First-principles data

Q: What does B3LYP-D4/C-PCM with no outer waters give for aqueous [Co(C2H3N3)(OH)(H2O)4]²⁺ (octahedral, singlet, ligand bound by 1 ring N, protonated at ring N; ligand, in any protonation state: 1,2,4-triazole)?
A: The Co–N(ring) bond length is 1.905 angstrom, the d(Co–OH) is 1.837 angstrom, the shortest Co–O(water) distance is 1.923 angstrom and the max. cobalt–water bond length r(Co–O_w) is 1.988 angstrom.